Computed values

1. Mn segregant at the Ta-terminated Ir(111)/WC-type TaN(0001) coincidence interface, substituting on the most compressed Ir site, one solute atom per 1.02 nm², matched at 16:13 surface cells, rotated by 13.9°, TaN strained by 2.7% and 2.7%: r2SCAN (remark: not checked against measurements; an idealized interface, with no sites tried inside the TaN) segregation energy from a substitutional site in bulk Ir (negative if bound) 0.00 eV
2. interfacial Sn in the Ir(111)/SiO2(0001) coincidence interface (crystalline SiO2, α-quartz structure, O-terminated), substituting for Ir 0.3 Å from the interface plane, one solute atom per 0.83 nm², matched at 13:4 surface cells, rotated by 13.9°, SiO2 strained by -0.4% and -0.4%: r2SCAN (remark: not checked against measurements; an idealized interface, with no sites tried inside the SiO2; the partner has distorted) segregation energy from a substitutional site in bulk Ir (negative if bound) -1.54 eV
3. W at the coincidence interface of Ir(111) with two sheets of graphene, one solute atom per 0.83 nm², matched at 13:16 surface cells, rotated by 13.9°, graphene strained by -0.5% and -0.5%: rev-vdW-DF2 (remark: not checked against measurements; an idealized interface, with no sites tried inside the graphene) segregation energy from a substitutional site in bulk Ir (negative if bound) (most stable site) -0.36 eV
4. tin at the coincidence-lattice interface of iridium (111) with the nitrogen-terminated (111) face of TiN, one solute atom per 1.02 nm², matched at 16:13 surface cells, rotated by 13.9°, TiN strained by 0.8% and 0.8%: RPBE (remark: not checked against measurements; an idealized interface, with no sites tried inside the TiN) segregation energy from a substitutional site in bulk Ir (negative if bound) (most stable site) -1.43 eV
5. W at the coincidence-site interface formed by Ir(111) and wurtzite-type AlN(000-1) with N termination, one solute atom per 0.77 nm², matched at 4:3 surface cells, rotated by 30°, AlN strained by 1% and 1%: r2SCAN (remark: not checked against measurements; an idealized interface, with no sites tried inside the AlN) segregation energy from a substitutional site in bulk Ir (negative if bound) (most stable site) -0.13 eV
6. Ta at the Σ3 symmetric tilt boundary with (112) boundary plane and [1-10] tilt axis in fcc Ir, one solute atom per 0.72 nm²: r2SCAN (remark: this method missed its lab check) segregation energy from a substitutional site in bulk Ir (negative if bound) (most stable site) 0.17 eV